| formula | case | method | entropy with respect to the infinitely separated reactants (298 K, 1 bar) [J/(mol K)] | Hirshfeld charge of the first reactant fragment [e] |
|---|---|---|---|---|
| post-reaction complex of the ligand exchange HfF4 + SiH2Cl2 → HfHF3 + SiHCl2F in the gas phase | multiplicity = 1 | ωB97X-D3(BJ) | -140.4 | -0.09 |